Task: estimate the GGA-PBEsol result for the (100) surface of PtZn3 in I4/mmm (3.7 Å film).
Answer: surface formation energy 1.31 J/m2

Task: estimate the r²SCAN result for a (001) slab of tetragonal AlGa2 in P4/mmm (t_film = 12.2 Å).
Answer: vacuum work function 4.46 eV

Task: estimate the mTASK result for orthorhombic RhY3 in Pnma.
Answer: density of states within about 0.4 eV of the Fermi energy 0.885 states/eV per atom

Q: What does LDA give for a 2D slab of trigonal CF2Sc2 in P-3m1 (4 layers thick)?
A: The CBM depth below vacuum is 4.46 eV.

Q: What does r²SCAN give for the neutral Cd self-interstitial in monoclinic CdS6Te2Zn7 in Cm (cell size N_atoms = 32)?
A: The computed widest DOS gap near the Fermi level E_F is 0.826 eV and the computed energy separation between the highest filled and lowest empty states is 0.826 eV.

Task: estimate the GGA-PBEsol result for tetragonal AgHfPd2 in P4/mmm.
Answer: bulk modulus B_0 167 GPa

Q: What does CAM-B3LYP give for trigonal barium bromide in P31m?
A: The computed widest DOS gap near the Fermi level E_F is 7.993 eV and the computed energy separation between the highest filled and lowest empty states is 7.993 eV.

Task: estimate the r²SCAN+SOC result for a (10-10) slab of hexagonal Al3TiZr2 in P6_3/mmc (t_film = 9.3 Å).
Answer: vacuum work function 3.86 eV

Q: What does TM give for Bi-site Sn in rhombohedral bismuth selenide in R-3c (1 out of 12) (remark: doubtful: the moment doesn't fit the electron count, so bands are partly filled on this k-mesh)?
A: The total magnetic moment per cell is 0.556 μ_B and the maximum atom-resolved spin moment is 0.102 μ_B.

Q: What does MS1 give for a (001) slab of monoclinic Al3LaO6 in C2/c (t_film = 10.9 Å) (remark: doubtful: it includes the strain energy of another functional's geometry)?
A: The surface formation energy is 1.55 J/m2.

Q: What does MS2 give for cubic Au2FeZn in Fm-3m?
A: The density of states within about 0.4 eV of the Fermi energy is 0.550 states/eV per atom, the spin polarization near the Fermi level is -49.44 % and the maximum atom-resolved spin moment is 2.869 μ_B.

Q: What does GGA-PBEsol give for the (11-20) surface of MgCd4S5 in R3m (4.1 Å film)?
A: The CBM depth below vacuum is 3.80 eV.

Task: estimate the r²SCAN result for a neutral Cu vacancy (site 4 of 4) in AgCu8In3 in P3m1 (36-atom cell, from the pure elements).
Answer: formation enthalpy 0.83 eV

Task: estimate the GGA-PBEsol result for a (101) slab of rutile-type calcium chloride (t_film = 13.9 Å).
Answer: CBM depth below vacuum 2.16 eV

Task: estimate the r²SCAN result for a (001) slab of orthorhombic Ga2Ru in Fddd (t_film = 13.0 Å).
Answer: vacuum work function 4.41 eV

Q: What does GGA-PBEsol give for a (100) slab of tetragonal GeHfTa in P4/nmm (t_film = 9.5 Å)?
A: The surface formation energy is 2.51 J/m2.

Q: What does r²SCAN give for a (10-10) slab of hexagonal AsNaRb2 in P6_3/mmc (t_film = 9.3 Å)?
A: The surface formation energy is 0.37 J/m2.

Q: What does HSE12s give for a film, in (100) orientation, of Hf4Se (ca. 8 Å thick, outermost hafnium exchanged for titanium) (remark: doubtful: this k-mesh is coarse for a metal)?
A: The vacuum work function is 3.29 eV.

Q: What does GGA-PBEsol give for a (010) slab of monoclinic BiRhSr in P2_1/m (t_film = 11.3 Å)?
A: The vacuum work function is 3.43 eV.

Q: What does r²SCAN+rVV10 give for a neutral W-on-Mo antisite defect (next to 3 S and 3 Te) in trigonal Mo2S5TeW in P3m1 (cell size N_atoms = 36)?
A: The average outward displacement of the defect's nearest neighbors is 0.000 angstrom and the largest displacement magnitude among host-lattice atoms is 0.012 angstrom.

Task: estimate the r²SCAN result for the (001) surface of LaNiAu2 in Cmcm (3.7 Å film).
Answer: density of states within about 0.2 eV of the Fermi energy 0.633 states/eV per atom

Task: estimate the AM05 result for a neutral Si-on-Sc antisite defect in trigonal Sc3Si5 in P31m (24-atom cell, Sc-rich growth conditions) (remark: doubtful: it includes the strain energy of another functional's geometry).
Answer: formation enthalpy 4.63 eV

Q: What does mBEEF give for orthorhombic Cu2MgS4Si in Pmn2_1?
A: The computed widest DOS gap near the Fermi level E_F is 2.402 eV and the computed energy separation between the highest filled and lowest empty states is 2.402 eV.
In the lab, it shows a band gap of 3.2 eV (orthorhombic).

Q: What does GGA-PBEsol give for a (100) film of Nb2Au (about 8 Å thick, with Ta for the outermost Nb)?
A: The mean nearest-neighbour distance is 2.715 angstrom, the thickness between the outermost atoms is 6.866 angstrom and the nearest-neighbour distance from a substitution site to the rest of the slab is 2.633 angstrom.